Simulation summary

Compound & Case & Method & Remark & Shortest distance from the molecule's H to an inhibitor's N [Å] & Height of the precursor's Ru above the undisturbed layer's top heavy atom [Å] & Net Bader charge of the adsorbed molecule [e] \\
\hline
amorphous TiO2 with 4.1 OH per nm² & bis(ethylcyclopentadienyl)ruthenium adsorbed on a full inhibitor layer of bis(dimethylamino)dimethylsilane (bound by SiMe2(NMe2)2 + H* → SiC4H12N* + C2H7N; 2.0 per nm²), 1.46 nm² cell & r²SCAN+rVV10 & one patch of a glass that a learned potential made & 2.47 & 0.9 & 0.00 \\